Calculations on a cubic La₂O₃ (110)/cubic CdS (110) stack with r2SCAN+rVV10 yield a separation work of 1.16 J m⁻², a shortest interfacial contact distance of 2.17 angstrom and an interface dipole potential of -2.46 eV.
With r2SCAN+rVV10, we obtain for a cubic GeTe (111)/orthorhombic SrV₂O₆ (100) stack a separation work of 0.233 J m⁻², a shortest interfacial contact distance of 1.94 angstrom and an interface dipole potential of -1.58 eV.